| compound | symmetry | case | method | remark | result |
|---|---|---|---|---|---|
| Ag3FeV2O8 | No. 15 | at 300 K | r²SCAN+U | - | κ_ph ∥ a 1.1 W/(m K); κ_lat (b axis) 0.95 W/(m K); κ_L,c 0.79 W/(m K) |
| Ca3As2P | No. 189 | at 300 K | r²SCAN+rVV10 | - | κ_ph ∥ a 4.5 W/(m K); κ_lat (b axis) 4.5 W/(m K); κ_L,c 5.3 W/(m K) |
| InGaVF6 | No. 149 | at 300 K | r²SCAN+U | - | κ_ph ∥ a 1.3 W/(m K); κ_lat (b axis) 1.3 W/(m K); κ_L,c 0.48 W/(m K) |
| WO3 | P212121 | at 300 K | DFT (r2SCAN) | - | lattice thermal conductivity κ_L 7.8 W/(m K); lattice thermal conductivity κ_pure of isotopically pure material 7.9 W/(m K); phonon thermal conductivity κ_ph in grains of size 100 nm 6.4 W/(m K); lattice thermal diffusivity 3.5 mm²/s; constant-volume heat capacity 2.27 MJ/(m³ K); heat-capacity-weighted phonon–phonon linewidth in per cent of frequency 1.7 |
| Cu2Ga2Te3Se | C2 | at 600 K | r²SCAN+rVV10 | - | lattice thermal conductivity κ_L 4.4 W/(m K); lattice thermal conductivity κ_pure of isotopically pure material 4.4 W/(m K); phonon thermal conductivity κ_ph in grains of size 100 nm 2.5 W/(m K); lattice thermal diffusivity 2.7 mm²/s; constant-volume heat capacity 1.61 MJ/(m³ K); heat-capacity-weighted phonon–phonon linewidth in per cent of frequency 3.7 |
| ordered ZnSiAs0.5P1.5 | No. 5 | at 600 K | DFT (r2SCAN) | - | κ_ph ∥ a 10 W/(m K); κ_lat (b axis) 9.3 W/(m K); κ_L,c 11 W/(m K) |
| FeV2Se4 | Cm | at 600 K | DFT (r2SCAN) | - | κ_ph ∥ a 1.3 W/(m K); κ_lat (b axis) 1.8 W/(m K); κ_L,c 1.2 W/(m K) |
| GeSiO4 | I-4 | at 600 K | DFT (r2SCAN) | - | κ_ph ∥ a 4.7 W/(m K); κ_lat (b axis) 4.7 W/(m K); κ_L,c 3.3 W/(m K) |
| rock-salt CaPo | - | at 300 K | r²SCAN+rVV10 | - | lattice thermal conductivity κ_L 10 W/(m K); lattice thermal conductivity κ_pure of isotopically pure material 10 W/(m K); phonon thermal conductivity κ_ph in grains of size 100 nm 5.4 W/(m K); lattice thermal diffusivity 8.5 mm²/s; constant-volume heat capacity 1.17 MJ/(m³ K); heat-capacity-weighted phonon–phonon linewidth in per cent of frequency 1.7 |
| WTeSe | No. 12 | at 300 K | r²SCAN+rVV10 | metallic, and in good metals electrons carry most of the heat; the lattice part leaves out scattering by electrons, so may be too high | lattice thermal conductivity κ_L 9.3 W/(m K); lattice thermal conductivity κ_pure of isotopically pure material 9.5 W/(m K); phonon thermal conductivity κ_ph in grains of size 100 nm 5.5 W/(m K); lattice thermal diffusivity 5.7 mm²/s; constant-volume heat capacity 1.64 MJ/(m³ K); heat-capacity-weighted phonon–phonon linewidth in per cent of frequency 0.65 |
| Sr2LuNbO6 | No. 14 | at 600 K | DFT (r2SCAN) | - | lattice thermal conductivity κ_L 1.8 W/(m K); lattice thermal conductivity κ_pure of isotopically pure material 1.8 W/(m K); phonon thermal conductivity κ_ph in grains of size 100 nm 1.6 W/(m K); lattice thermal diffusivity 0.62 mm²/s; constant-volume heat capacity 2.84 MJ/(m³ K); heat-capacity-weighted phonon–phonon linewidth in per cent of frequency 7.4 |
| SiP2O7 | No. 14 | at 600 K | DFT (r2SCAN) | - | κ_ph ∥ a 12 W/(m K); κ_lat (b axis) 7.9 W/(m K); κ_L,c 10 W/(m K) |
| ordered Mg0.5Cd0.5SnAs2 | No. 82 | at 600 K | r²SCAN+rVV10 | - | lattice thermal conductivity κ_L 3.3 W/(m K); lattice thermal conductivity κ_pure of isotopically pure material 3.3 W/(m K); phonon thermal conductivity κ_ph in grains of size 100 nm 1.8 W/(m K); lattice thermal diffusivity 2.2 mm²/s; constant-volume heat capacity 1.48 MJ/(m³ K); heat-capacity-weighted phonon–phonon linewidth in per cent of frequency 2.5 |
| KCoO2 | No. 129 | at 600 K | r²SCAN+U | - | lattice thermal conductivity κ_L 4.1 W/(m K); lattice thermal conductivity κ_pure of isotopically pure material 4.1 W/(m K); phonon thermal conductivity κ_ph in grains of size 100 nm 3.4 W/(m K); lattice thermal diffusivity 1.5 mm²/s; constant-volume heat capacity 2.75 MJ/(m³ K); heat-capacity-weighted phonon–phonon linewidth in per cent of frequency 4.7 |
| Nd2MoO6 | I41/acd | at 300 K | DFT (r2SCAN) | - | κ_ph ∥ a 3.5 W/(m K); κ_lat (b axis) 3.5 W/(m K); κ_L,c 2.5 W/(m K) |
| MgBeTe2 | No. 122 | at 300 K | r²SCAN+rVV10 | - | κ_ph ∥ a 16 W/(m K); κ_lat (b axis) 16 W/(m K); κ_L,c 14 W/(m K) |